First-principles data

Al4GeO8 (space group C2/m) | DFT (r2SCAN) | net spin moment: 0.0 μB per atom
CoPdGe2 (space group Pmc21) | DFT (r2SCAN) | net spin moment: 0.0 μB per atom
platinum digermanide (PtGe2) (space group Pnnm) | DFT (r2SCAN) | net spin moment: 0.0 μB per atom
RbNa9Pt14Cu5Au (space group C2/m) | DFT (PBEsol) | net spin moment: 0.0 μB per atom
F32Ge7TcTi4 (space group P1) | r²SCAN+U+rVV10 (remark: the magnetic order is undecided) | net spin moment: 0.1 μB per atom
Cs3N16Ti12 (space group R-3m) | DFT (r2SCAN) | net spin moment: 0.0 μB per atom
Ba4Bi2Se (space group I-42d) | r²SCAN+rVV10 | net spin moment: 0.0 μB per atom
Cd2Er (space group P6/mmm) | DFT (r2SCAN) (remark: 4f moments left out) | net spin moment: 0.0 μB per atom
Ca2CoN3Na (space group Cmcm) | DFT (r2SCAN) | net spin moment: 0.0 μB per atom
Cd30Hg4Te (space group C2/m) | r²SCAN+rVV10 | net spin moment: 0.0 μB per atom
K2O3Sn2 (space group Pmmn) | r²SCAN+rVV10 | net spin moment: 0.0 μB per atom
KTe4 (space group P21/c) | DFT (r2SCAN) | net spin moment: 0.0 μB per atom
CrF6O2V (space group Cm) | r²SCAN+rVV10 (remark: the magnetic order is undecided) | net spin moment: 0.1 μB per atom
Hg5K16Te8 (space group P4/mmm) | DFT (r2SCAN) | net spin moment: 0.0 μB per atom
SiTi2 (space group Pnma) | DFT (r2SCAN) (remark: the magnetic order is undecided) | net spin moment: 0.0 μB per atom
CdHf2N2Sc (space group P63/mmc) | DFT-LDA | net spin moment: 0.0 μB per atom
TlSc3O6 (space group Ia-3) | DFT (r2SCAN) | net spin moment: 0.0 μB per atom
Cu7Li9Te8 (space group F-43m) | r²SCAN+rVV10 | net spin moment: 0.0 μB per atom
Hf4AuH3 (space group P-4m2) | DFT (r2SCAN) | net spin moment: 0.0 μB per atom
Ba2CuRuO6 (space group P63/mmc) | r²SCANh | net spin moment: 0.0 μB per atom
Cs2PtTe2S (space group P-1) | DFT (r2SCAN) | net spin moment: 0.0 μB per atom
BeCa7Mn8O48Te8 (space group P3) | r²SCAN+U (remark: the magnetic order is undecided) | net spin moment: 0.0 μB per atom
LiNd3CuTa(Te2O6)(SO4)4(TeO3)2 (space group P1) | r²SCAN+U (remark: 4f moments left out) | net spin moment: 0.0 μB per atom
boron sulfide (B2S3) (space group P-6c2) | vdW-DF3-opt2 | net spin moment: 0.0 μB per atom
InO3Sb (space group Pnma) | HSE06+D3 | net spin moment: 0.0 μB per atom
AsCs8Mo3O16 (space group P-1) | r²SCAN+U | net spin moment: 0.0 μB per atom
α-TiO (space group C2/m) | DFT (r2SCAN) (remark: the magnetic order is undecided) | net spin moment: 0.0 μB per atom
ErK5Mo4O16 (space group C2/c) | DFT (r2SCAN) (remark: 4f moments left out) | net spin moment: 0.0 μB per atom
CuK3Te2 (space group R-3c) | hybrid DFT (HSE06) | net spin moment: 0.0 μB per atom
BaPrRu4Si2As2 (space group P4/mmm) | DFT (r2SCAN) (remark: 4f moments left out) | net spin moment: 0.0 μB per atom
AlCdGaP4Si (space group I-4) | DFT (r2SCAN) | net spin moment: 0.0 μB per atom
CoOsGe2 (space group P21) | DFT (r2SCAN) | net spin moment: 0.0 μB per atom